Calculated properties

Within r2SCAN+rVV10, CsIr₂Si₂ (space group I4/mmm) (nonmagnetic calculation) is found to have a D_calc of 8.04 g/cm3, a cohesive energy of 5.57 eV/atom and an electronic DOS g(E_F) of 0.494 per eV per atom.